First-principles data

amorphous indium zinc oxide with an atomic In:Zn ratio of 2:1, O atom (bonded to 2 In and 1 Zn; 3.37 Å from the defect) at an O vacancy with one H 3.7 Å away (charge -1; as H on metal; the missing O was bonded to 1 In and 2 Zn; the metals nearest to the vacant site are Zn at 1.7 Å, In at 1.8 Å, Zn at 1.8 Å, Zn at 3.0 Å and In at 3.4 Å); r²SCAN (remark: such values missed their lab check; a learned potential made the glass; it may ionize in a larger cell; metals trap two of the electrons, and in HSE06 such forms are almost never as stable as charge +1); quadrupole coupling C_Q of ¹⁷O: 2.19 MHz; field-gradient asymmetry η: 0.72
non-crystalline In–Ga–Zn oxide with [In]:[Ga]:[Zn] = 1:4:1, O atom (bonded to 2 In and 1 Ga; to 3 In and 1 Ga without the defect; 2.58 Å from the defect) at interstitial H (charge -1; as a hydroxyl; nearest metals Ga at 2.5 Å, Zn at 2.7 Å, In at 2.7 Å, Ga at 3.0 Å and In at 3.0 Å); HSE06 on r²SCAN geometries (remark: such values missed their lab check; a learned potential made the glass; it may ionize in a larger cell; metals trap two of the electrons, and in HSE06 such forms are almost never as stable as charge +1; includes a lasting rearrangement of the glass); quadrupole coupling C_Q of ¹⁷O: 4.17 MHz
amorphous indium gallium oxide with an atomic In:Ga ratio of 2:1, O atom (bonded to 3 In and 1 Ga at 2.10 to 2.36 Å), defect-free, quenched sample 4; LAK on r²SCAN geometries (remark: such values missed their lab check; a learned potential made the glass); quadrupole coupling C_Q of ¹⁷O: 2.75 MHz
non-crystalline In–Ga–Zn oxide with [In]:[Ga]:[Zn] = 1:3:6, O atom (bonded to 2 Ga and 1 Zn at 1.85 to 1.94 Å), defect-free, quenched sample 5; r²SCAN with semicore states (remark: such values missed their lab check; a learned potential made the glass); quadrupole coupling C_Q of ¹⁷O: -3.80 MHz